{"compound": "W2MoSi6", "space_group": "C222, no. 21", "system": "+1% (001) biaxial strain", "method": "DFT-r2SCAN", "energy relative to the unstrained cell [meV/atom]": 3.597, "mean in-plane stress, positive in tension [GPa]": 4.231}
{"compound": "TiNb3C2N2", "space_group": "P3m1", "system": "-0.5% biaxial strain in the (0001) plane", "method": "DFT-r2SCAN", "lattice constant a [Å]": 2.982, "lattice constant c [Å]": 22.63, "density [g/cm³]": 7.215, "mean distance to the nearest neighbour [Å]": 2.206, "shortest distance from N to its first shell of neighbours [Å]": 2.209, "longest distance from N to its first shell of neighbours [Å]": 2.285}